DFT results

Cu(100) with 0.5 ML Cl in fourfold hollows, c(2×2), reaction MoO2Cl2 → MoOCl2* + O*, lateral cell area: 1.01 nm² by r²SCAN+rVV10 => Bader charge of the reacting Cu atom at the transition state 0.34 e, Bader charge of the reacting Cl atom at the transition state -0.58 e, Bader charge of the reacting Mo atom at the transition state 2.17 e, Bader charge of the reacting O atom at the transition state -1.11 e